Computed values

Compound & Symmetry & System & Method & Remark & Result \\
\hline
interstitial O in amorphous In-Ga-O with an In/Ga atomic ratio of 1/5 & - & at a site where it rests at charge 0 as a peroxide ion, with O bonded to Ga at 2.00 Å, Ga at 2.02 Å, and O bonded to Ga at 1.86 Å, In at 2.52 Å & HSE06 & a learned potential made the glass; not checked against measurements, and a related check on crystals missed; one site in one model & transition level ε(0/-2) measured from the VBM 2.00 eV \\
alpha-Al2O3 & R-3c & Ru on Al's site, net spin 2 μB at charge -3 and 1 μB at charge -4, in a metastable form at charge -3 & r2SCAN & one charge is never the lowest (negative U); an unsure charge correction; this method missed its lab check & transition level ε(-3/-4) measured from the VBM 6.95 eV; transition level ε(-3/-4) measured down from the CBM 0.20 eV \\